DFT results

Ti3Ag2Al (space group P4/mmm) by EAM (force field) → volume 17.6 Å³ per atom
CsRbIn2O2 (space group Cm) by DFT (LDA) → volume 24.4 Å³ per atom
BaN3Br (space group P21/m) by DFT-HSE06 → volume 21.0 Å³ per atom
TaIrNi4 (space group F-43m) by DFT-r2SCAN → volume 11.9 Å³ per atom
Sr2BiSbO2S3 (space group Cm) by DFT-PBEsol → volume 21.7 Å³ per atom
ordered Sn0.25Ge1.75Te (space group Cm) by SCAN+rVV10 → volume 28.3 Å³ per atom
MoAu2 (space group Cmcm) by EAM (force field) → volume 17.3 Å³ per atom
Zr2ScIr6Co3 (space group C2/m) by PET-OMat-S (machine-learned potential) → volume 14.7 Å³ per atom